CsMnBr₃ (P6₃/mmc) by AM05 (remark: in its own antiferromagnetic order) → net moment 0.00 μB/atom
Fe3Al (Fm-3m) by r2SCAN → net moment 1.86 μB/atom; vs measured: saturation moment per atom 1.3 μB
AlB2-type MnB₂ by revPBE+D3 (remark: in its own antiferromagnetic order) → net moment 0.00 μB/atom; vs measured: saturation moment per atom 0.0633 μB (AlB2 type)
rock-salt EuSe (Fm3̄m) by revPBE+D3 → net moment 3.49 μB/atom; vs measured: saturation moment per atom 3.35 μB (0 K)
Na₂MnGe₂Se₆ (I4/mcm) by r2SCAN+D3 (remark: D3 may have made this false; in its own antiferromagnetic order) → net moment 0.00 μB/atom
orthorhombic LuFeO3 (Pnma) by HSE06 (remark: in its own antiferromagnetic order) → net moment 0.00 μB/atom; vs measured: saturation moment per atom 0.0108 μB (orthoferrite, in a saturating field, weak ferromagnetic moment of canted antiferromagnet)
MgCu2-type ZrV₂ by r2SCAN+D3 (remark: in its own antiferromagnetic order) → net moment 0.00 μB/atom
cubic GaV₄S₈ by r2SCAN+D3 → net moment 0.38 μB/atom; vs measured: saturation moment per atom 0.062 μB